AgLiNa<sub>6</sub>S<sub>4</sub> (C2/m) (-2% biaxial strain in the (010) plane) was studied in DFT-PBEsol, where its longest distance from Na to its first shell of neighbours equals 3.567 Å and its strain normal to the (010) plane equals 1.970 %.
Within DFT-PBE, sodium ferrite (NaFeO<sub>2</sub>) (C2/m) (+0.5% biaxial strain in the (100) plane) is found to have a longest distance from Na to its first shell of neighbours of 2.415 Å and a strain normal to the (100) plane of -0.345 %.
Na2H2OTe (Pm) (-3% uniaxial strain along [010]) was studied in DFT-PBEsol, where its longest distance from Na to its first shell of neighbours equals 2.649 Å and its mean transverse strain equals 0.704 %.
sodium chromium oxide (NaCrO<sub>2</sub>) (C2/m) (+3% biaxial strain in the (001) plane) was studied in DFT-PBEsol, where its longest distance from Na to its first shell of neighbours equals 2.374 Å and its strain normal to the (001) plane equals -1.800 %.
Within DFT-PBE, Li<sub>2</sub>NaKSe<sub>2</sub> (P4mm) (-1% biaxial strain in the (001) plane) (remark: doubtful) is found to have a longest distance from Na to its first shell of neighbours of 3.897 Å.
Within DFT-PBEsol, TlNaSb<sub>2</sub>Se<sub>4</sub> (C2/m) (+2% uniaxial strain along [001]) is found to have a longest distance from Na to its first shell of neighbours of 3.039 Å and a mean transverse strain of -0.673 %.
Within DFT-PBE, CuNa<sub>2</sub>F<sub>4</sub> (P2<sub>1</sub>/c) (+1% uniaxial strain along [010]) is found to have a longest distance from Na to its first shell of neighbours of 2.734 Å and a mean transverse strain of -0.336 %.
Na4SiO4 (P-1) (-3% uniaxial strain along [010]) was studied in DFT-PBE, where its longest distance from Na to its first shell of neighbours equals 2.518 Å and its mean transverse strain equals 0.767 %.
Na2CO3 (C2/m) (+2.4% biaxial strain in the (100) plane) was studied in DFT-PBE, where its longest distance from Na to its first shell of neighbours equals 2.792 Å and its strain normal to the (100) plane equals -1.458 %.
thenardite (disodium sulfate) was studied in DFT-r2SCAN, where its longest distance from Na to its first shell of neighbours equals 2.487 Å.
Within DFT-PBEsol, orthorhombic perovskite sodium metatantalate (Pnma) (at 6 GPa) is found to have a longest distance from Na to its first shell of neighbours of 2.683 Å and a change in volume of -4.263 %.
MnFeNaO<sub>4</sub> (Imma) (+1.5% uniaxial strain along [001]) was studied in DFT-PBE, where its longest distance from Na to its first shell of neighbours equals 2.177 Å and its mean transverse strain equals -0.642 %.
sodium manganese(III) oxide (NaMnO<sub>2</sub>) (P-1) (-2% biaxial strain in the (001) plane) was studied in DFT-PBEsol, where its longest distance from Na to its first shell of neighbours equals 2.380 Å and its strain normal to the (001) plane equals 1.119 %.
NaSi<sub>2</sub>N<sub>3</sub> (Cmc2<sub>1</sub>) was studied in DFT-PBEsol, where its longest distance from Na to its first shell of neighbours equals 2.593 Å.
KNaH2Te2 (Pm) (+3.6% uniaxial strain along [010]) was studied in DFT-PBE, where its longest distance from Na to its first shell of neighbours equals 4.082 Å and its mean transverse strain equals -0.882 %.
NbNaOH<sub>3</sub> (P-1) was studied in DFT-PBE, where its longest distance from Na to its first shell of neighbours equals 2.441 Å.
Within DFT-PBEsol, NaH2AlCO5 (Imma) (-2% uniaxial strain along [001]) is found to have a longest distance from Na to its first shell of neighbours of 2.459 Å and a mean transverse strain of 0.759 %.
Within DFT-PBEsol, VNaO<sub>2</sub> (C2/m) (+1.6% biaxial strain in the (100) plane) is found to have a longest distance from Na to its first shell of neighbours of 2.362 Å and a strain normal to the (100) plane of -1.248 %.
Within DFT-r2SCAN, Na4SeSO8 (F222, #22) (-3.6% uniaxial strain along [100]) is found to have a longest distance from Na to its first shell of neighbours of 2.583 Å and a mean transverse strain of 1.104 %.
Within DFT-PBE, sodium monoxide (Na<sub>2</sub>O) (Pnma) (+3% uniaxial strain along [100]) is found to have a longest distance from Na to its first shell of neighbours of 2.555 Å and a mean transverse strain of -0.724 %.
Ag<sub>5</sub>Ir<sub>5</sub>YNa (Cmm2) (at 3 GPa) was studied in DFT-PBEsol, where its longest distance from Na to its first shell of neighbours equals 2.939 Å and its change in volume equals -2.263 %.
Na4SiGeO6 (Cm) (at 9 GPa) was studied in DFT-PBE, where its longest distance from Na to its first shell of neighbours equals 2.500 Å and its change in volume equals -11.33 %.
Within DFT-PBE, Zr<sub>2</sub>YNaO<sub>6</sub> (Amm2) (at 3 GPa) is found to have a longest distance from Na to its first shell of neighbours of 2.412 Å and a change in volume of -2.338 %.
Within DFT-PBE, Hf<sub>2</sub>LaNaO<sub>6</sub> (Amm2) (at 2 GPa) is found to have a longest distance from Na to its first shell of neighbours of 2.518 Å and a change in volume of -1.351 %.